At the r2SCAN meta-GGA level, a Zn atom (bonded to 5 O at 1.95 to 2.18 Å) in a-In–Ga–Zn–O with cation ratio In:Ga:Zn = 2:1:3 (defect-free, quenched sample 5) (remark: such values missed their lab check; a learned potential made the glass) shows a ⁶⁷Zn NMR quadrupolar coupling parameter C_Q of -26.9 MHz and an asymmetry parameter η of the electric field gradient tensor of 0.72.

At the DD-r2SCAN level, Hf on Al's site next to Zn on Al's site in α-Al2O3 in R-3c (in its lowest form at each charge) (remark: the supercell may bias an open shell's anisotropy; not checked against measurements) shows a linear strain dependence of the formation energy under in-plane biaxial tension on (001), defect charge -1, Fermi level pinned at the valence band edge of -585 meV/%, a strain derivative of the defect formation energy for uniaxial stress along [100] (tensile strain positive), charge state -1, EF at the VBM, minimum over defect orientations of -235 meV/% and a maximum strain derivative of the defect formation energy over orientations, uniaxial tension along [100], charge state -1, Fermi level at the VBM of -182 meV/%.

According to r2SCAN-D4//ωB97X-D3(BJ), the gas-phase reaction Sn(CH3)4 + PH3 → Sn(CH3)3(PH2) + CH4 (remark: the same calculation in ωB97M-V missed its lab check on activation energies) has a ΔH‡(298 K) relative to separated reactants on the singlet surface of 203.2 kJ mol⁻¹.

At the transition-state theory with Eckart tunneling on PW6B95-D3(BJ)//ωB97X-D3(BJ) level, the gas-phase ligand exchange Ru(Me-amd)2(CO)2 + AlCl3 → Ru(Me-amd)Cl(CO)2 + Al(Me-amd)Cl2 (Me-amd: N,N'-dimethylacetamidinate) (remark: not checked against measurements; in ωB97M-V at 300 °C it's limited by collisions, so only an upper bound; overstated, as the saddle lies below the reactants; the pair may be trapped as a complex) shows a common logarithm of the high-pressure limiting rate coefficient in cm³ molecule⁻¹ s⁻¹ at 100 °C of -9.6, a common logarithm of the high-pressure limiting rate coefficient in cm³ molecule⁻¹ s⁻¹ at 200 °C of -9.6, a common logarithm of the high-pressure limiting rate coefficient in cm³ molecule⁻¹ s⁻¹ at 300 °C of -9.6 and a common logarithm of the high-pressure limiting rate coefficient in cm³ molecule⁻¹ s⁻¹ at 400 °C of -9.5.

According to RPBE//rev-vdW-DF2, Al(CH2CHCH2)(C2H5) adsorbate on NiAl(100), Al-terminated (remark: the same calculation in rev-vdW-DF2 missed its lab check; some starts fell apart, so it may be short-lived) has a ΔEf (vs. Al(s), CH4(g), H2(g)) of 3.72 eV.

According to r2SCAN+rVV10, one N2 molecule in amorphous Y2O3 (at one cell's bottleneck, centred 1.82 Å from the nearest atom of the undisturbed glass, closest contact N to O 2.18 Å) (remark: not checked against measurements; a learned potential made the glass; bonds of the glass change; the gas is partly an ion, which semilocal DFT favours; a lower path may be missing) has a permeation energy barrier ΔE_perm (top of the easiest pathway through the glass, with the free gas as zero) of 3.25 eV, an Ea for diffusion (highest transition state on the easiest route through the glass vs. the most stable site) of 2.49 eV and a ΔZPE (permeation barrier) of 0.07 eV.

According to harmonic transition-state theory on rev-vdW-DF2, the dissociation of adsorbed Mo(N(CH3)2)4 into adsorbed Mo(N(CH3)2)3 and adsorbed N(CH3)2 on Mo(321) carrying 10.8 H atoms per nm² (1.67 nm² cell) (remark: this method missed its lab check on clean surfaces' barriers; may be too fast, as any rise to the separated fragments isn't counted) has a log10 of the forward rate coefficient in s⁻¹ at 200 °C of 11.1, a log10 of the forward rate coefficient in s⁻¹ at 300 °C of 11.3, a log10 of the forward rate coefficient in s⁻¹ at 400 °C of 11.5 and a log10 of the reactive sticking coefficient at 300 °C, neglecting site blocking by the layer of 0.0.

At the r2SCAN meta-GGA level, an O atom (bonded to 1 Ga and 3 Zn; 3.77 Å from the defect) at interstitial H (charge -1; as H on metal; nearest metals Zn at 1.5 Å, Zn at 2.0 Å, Zn at 2.7 Å, Zn at 2.8 Å and Zn at 3.0 Å) in amorphous gallium zinc oxide with an atomic Ga:Zn ratio of 1:5 (remark: such values missed their lab check; a learned potential made the glass; usually not the lowest form at this charge; the sign means little, as η is near 1) shows an electric quadrupole coupling constant C_Q of the O-17 nucleus of -3.27 MHz and an asymmetry parameter η of the electric field gradient tensor of 1.

At the HSE06-D3//r2SCAN+rVV10 level, Pt(MeCp)Me3 adsorbed on hydroxylated wurtzite ZnO(0001), with 5.6 bridging OH per nm² (coverage 0.92 per nm², intact) (remark: not checked against measurements; partly dissociated, with a bond stretched by over 18%; the slab has an unscreened polarization field; a bond of the surface opens) shows a ΔE_ads (negative means binding) of -1.51 eV.

At the r2SCAN-D4/SMD//B3LYP-D4 level, hydrolysis of the Si–N bond in the SiCN cluster model Si(NH2)3-N(CH3)SiH3 by H2O in aqueous solution (3 further explicit waters, in pure water, associative path) (remark: this method missed its lab check; ωB97M-V's Si-N barriers are far below those from measured etch rates) shows an activation free energy at 25 °C (largest rise from the reactants or any earlier minimum) of 78.6 kJ mol⁻¹ and a log10 of the reaction rate per bond in 1/s from the Eyring equation for pure water at 25 °C of -1.0.

According to transition-state theory with Eckart tunneling on ωB97M-V//ωB97X-D3(BJ), SiF2(CH3)2 + Al(CH3)3 → SiF(CH3)3 + Al(CH3)2F (gas-phase ligand exchange) (remark: not checked against measurements) has a common logarithm of the high-pressure limiting rate coefficient in cm³ molecule⁻¹ s⁻¹ at 100 °C of -23.6, a common logarithm of the high-pressure limiting rate coefficient in cm³ molecule⁻¹ s⁻¹ at 200 °C of -21.8, a common logarithm of the high-pressure limiting rate coefficient in cm³ molecule⁻¹ s⁻¹ at 300 °C of -20.7 and a common logarithm of the high-pressure limiting rate coefficient in cm³ molecule⁻¹ s⁻¹ at 400 °C of -19.8.

At the r2SCAN meta-GGA level, an Si atom inserted into amorphous TaC (relaxed from the largest voids, mean over sites) (remark: not checked against measurements; a learned potential made the glass; the glass settled further at some sites; an estimate, as the glass settled further at some sites) shows a solution energy relative to bulk Si of 0.35 eV.

At the DFT-LDA level, Hf0.75Zr0.25O2:Mg (Pca2₁, 3.12% cation-site substitution, 1.56% of O sites vacant for charge balance) (stress-free, one quasi-random Hf23Zr8MgO63 cell) (remark: not checked against measurements) shows an orientationally averaged ε∞ of 5.17.

At the scalar-relativistic LDA level, an isolated Ta⁰–Hg⁰ atom pair (lowest electronic state found, head-on collision, by centre-of-mass energy) (remark: not checked against measurements) shows a closest-approach distance at 300 eV of 1.012 angstrom, a closest-approach distance at 1000 eV of 0.774 angstrom and a closest-approach distance at 3000 eV of 0.586 angstrom.

According to r2SCAN molecular dynamics, the recoil ejection of Cu from the surface of initially clean Cu(111) with 1.5 H atoms added per nm² (kick along the outward normal to the Cu atom, which has 9 Cu-Cu and 1 Cu-H bonds to the surface and lies 0.96 Å below the highest atom, 0.66 nm² cell at 0 K, one trajectory after a recoil of 4.851 eV, the departing fragment being the kicked atoms with any ligands that hung on them, less any that have broken away) has a vertical rise of the escaping fragment at 13.99 fs of 0.53 angstrom, a vertical rise of the escaping fragment at 27.19 fs of 1.00 angstrom, a vertical rise of the escaping fragment at 42.59 fs of 1.51 angstrom, a vertical rise of the escaping fragment at 60.19 fs of 2.02 angstrom, a vertical rise of the escaping fragment at 82.19 fs of 2.54 angstrom and a vertical rise of the escaping fragment at 108.59 fs of 3.01 angstrom.

According to r2SCAN meta-GGA, layered hexagonal (held flat) GaN with Ca on 16.7% of the cation sites and Ti on 16.7% of the cation sites (clamped to the wurtzite phase's (0001) plane at +2% biaxial strain, one quasi-random Ga32Ca8Ti8N48 cell) (remark: not checked against measurements) has an a-axis length of 3.373 angstrom and a unit-cell edge c of 4.786 angstrom.

At the HSE06 + one-dimensional multiphonon theory level, Zn on In's site in bixbyite In2O3 in Ia-3 (on the In site with 6 O neighbours at a mean 2.19 Å, net spin 2 μB at charge +1 and 1 μB at charge 0) (remark: the same atoms are lower as another defect; from an extrapolated curve; other routes probably dominate; such values missed their lab check badly, and real capture can be far faster) shows a direct multiphonon electron capture cross-section at 300 K, charge state +1 of 2.7e-17 cm², a direct multiphonon electron capture cross-section at 150 K, charge state +1 of 7.8e-18 cm², a direct multiphonon electron capture cross-section at 450 K, charge state +1 of 7e-17 cm², a direct multiphonon rate coefficient for electron capture at T = 300 K into the defect with initial charge q = +1 of 6.7e-10 cm³/s and an activation energy of the electron capture cross-section near 300 K, charge state +1 of 0.06 eV.

According to DD-PBE0 on HSE06 geometries, Ag on Ga's site in beta-Ga2O3 in C2/m (charge 0, spin 1, on the Ga site with 6 O at a mean 2.00 Å, about Cs symmetry, nucleus: O with 3 Ga at 1.87 to 2.08 Å and 1 Ag at 2.12 Å, 2.12 Å from the atom with the most spin) has a ¹⁷O Fermi contact term of -31.6 MHz, an A_dip(¹⁷O) (A∥ = A_iso + 2A_dip) of -16.3 MHz, an electric quadrupole interaction constant eQV_zz/h of O-17 of 2.05 MHz and a Voronoi spin population of the atom of 0.184 electrons.

According to ωB97M-V/C-PCM//B3LYP-D4, the wet-chemical step in which aqueous HF2⁻ breaks the Si-Cl bond on post-halogen-etch silicon (modeled as the cluster Si(SiH3)3-Cl) (no further explicit waters, etchant at 1 mol/L, associative path) (remark: this method missed its lab check; rough, as its top isn't a saddle; with so few waters the barrier may be far off) has an activation free energy at 25 °C (largest rise from the reactants or any earlier minimum) of 25.5 kJ mol⁻¹ and a log₁₀(k_TST/s⁻¹) per bond (25 °C, [etchant] = 1 M) of 8.3.

According to r2SCAN+rVV10 with HSE06 band edges, interstitial B in orthorhombic Sb2Se3 in Pnma (remark: a lower state may be missing) has a zero-phonon line for hole capture in charge state +2 of 0.77 eV.

At the HSE06 on r2SCAN+rVV10 geometries level, polar orthorhombic (Pca21) HfO2 with Al on 12.5% of the cation sites and W on 6.25% of the cation sites (stress-free, one quasi-random Hf26Al4W2O64 cell, uniform polarization reversal with oxygen crossing the cation planes, through Pbcm) (remark: not checked against measurements) shows a polarization switching barrier of 204.8 meV per formula unit.

According to r2SCAN+rVV10 on rescaled PBEsol geometries, the solute In on the (111) surface of Co in Fm-3m, No. 225 (unreconstructed, with the B step (close-packed, with a triangular microfacet), on the vicinal (332) surface with terraces 11.3 Å wide, one In per 7.3 Å of step, with In in place of a step-edge Co atom) has a magnetic moment on the In atom of 0.1 Bohr magnetons.

At the binary-encounter-Bethe (BEB) theory on G0W0 levels//ωB97X-D3(BJ) level, gaseous Rh(acac)2 (name: bis(acetylacetonato)rhodium) (remark: not checked against measurements) shows a total electron-impact ionization cross section Q_ion(50 eV) of 36.6 Å², a total electron-impact ionization cross section Q_ion(70 eV) of 39.2 Å², a total electron-impact ionization cross section Q_ion(100 eV) of 38.7 Å², a total electron-impact ionization cross section Q_ion(200 eV) of 31.5 Å², a total electron-impact ionization cross section Q_ion(500 eV) of 18.9 Å² and a total electron-impact ionization cross section Q_ion(1000 eV) of 11.5 Å².

At the PW6B95-D3(BJ)//ωB97X-D3(BJ) level, the entrance-channel complex of the gas-phase YCl3 + N2H4 → Y(NH2NH)Cl2 + HCl protolysis (singlet) (remark: not checked against measurements) shows a relative enthalpy ΔH at 298 K (isolated reactants taken as zero) of -148.3 kJ mol⁻¹.

At the RPBE//rev-vdW-DF2 level, the reaction CH2C(O)O* → CHC(O)O* + H* on Ir(100) shows a transition-state energy relative to the adsorbed reactant of 0.39 eV.

At the ωB97M-V/SMD//B3LYP-D4 level, the third transition state in the aqueous cleavage of the Si-O bond of Si(OH)2F-OSi(OH)3 (a cluster model of SiO2) by H3PO4 (no further explicit waters, etchant at 1 mol/L, associative path; at this point: Si-O breaks) shows a Wiberg bond index of the Si–O bond to the leaving group of 0.20, a charge of the central Si in Knizia's intrinsic atomic orbital scheme of 1.98 e and an IAO atomic charge on the departing O atom of -0.86 e.

According to r2SCAN-D4//ωB97X-D3(BJ), the reactant complex of the gas-phase ligand exchange NbH2F3 + BH3 → NbH3F2 + BH2F (singlet) (remark: not checked against measurements) has a relative enthalpy ΔH at 298 K (isolated reactants taken as zero) of -195.1 kJ mol⁻¹.

According to LAK on r2SCAN+rVV10 geometries, 2H-MoTe2 (P63/mmc) with Sb on 2.08% of the Te sites (5.4×10²⁰ cm⁻³) (bulk layered crystal, periodic array of neutral dopants, at the undoped r2SCAN+rVV10 lattice, no spin-orbit coupling) (remark: the same calculation in HSE06 missed its lab check; the sampled k-points may miss some valleys) has a Drude effective mass of the pure host with as many valence-band holes on a homogeneous negative background of 1.18 m_e and a ħω_p (unscreened, undoped host with jellium background, equal hole density) of 0.794 eV.

At the DD-PBE0 on HSE06 geometries level, a nitrogen–fluorine defect pair (N_O–F_O) in monoclinic ZrO2 in P2_1/c, No. 14 (charge +1, spin 1/2, on the O site with 3 Zr at a mean 2.09 Å and the O site with 3 Zr at a mean 2.09 Å, about C1 symmetry, nucleus: Zr with 6 O at 2.06 to 2.30 Å and 1 N at 2.15 Å, 2.15 Å from the atom with the most spin) (remark: this charge is never the stable one) shows a CQ(⁹¹Zr) of -22.6 MHz and a Voronoi spin population of the atom of 0.006 electrons.

At the DFT (PBEsol) level, Hf0.5Zr0.5O2:Tb (Pca2₁, 6.25% cation-site substitution, 1.56% of O sites vacant for charge balance) (stress-free, one quasi-random Hf15Zr15Tb2O63 cell, single domain, axis 1 the long one and 3 along the polarization as counted from fluorite) (remark: not checked against measurements) shows an elastic stiffness coefficient c11 (Voigt notation) of 358 GPa, an elastic stiffness coefficient c22 (Voigt notation) of 368 GPa, an elastic stiffness coefficient c33 (Voigt notation) of 363 GPa, an elastic stiffness coefficient c23 (Voigt notation) of 125 GPa, an elastic stiffness coefficient c13 (Voigt notation) of 115 GPa and an elastic stiffness coefficient c12 (Voigt notation) of 146 GPa.

According to r2SCAN on HSE06 geometries, a hydrogen–silicon defect pair (H_i–Si_Hf) in HfZrO4 in Pc, No. 7 (polar orthorhombic phase, Hf and Zr in alternate (001) planes, charge 0, spin 1/2, about C1 symmetry, nucleus: O with 1 Si at 1.66 Å and 2 Zr at 2.10 to 2.28 Å, 1.66 Å from the atom with the most spin) (remark: this charge is never the stable one) has an electric quadrupole interaction constant eQV_zz/h of O-17 of -3.28 MHz and a Voronoi spin population of the atom of 0.052 electrons.

At the r2SCAN + Landauer transport level, Mn substituted for Ti at the (101) twin boundary in TiSi2 (C54 structure) (2.49 solute atoms per nm², with a the shortest axis and c the longest) (remark: this method missed its lab check on pure metals' clean boundaries; what a magnetic solute adds depends strongly on the functional; the functionals differ on the solute's moment; may not be converged) shows an increase in resistance-area product over the clean boundary of 1.21 fΩ m², a specific resistance of 2.20 fΩ m², a mean electron reflectivity of 58.6 % and a Landauer G/A of 0.2667 ×10¹⁵ S/m².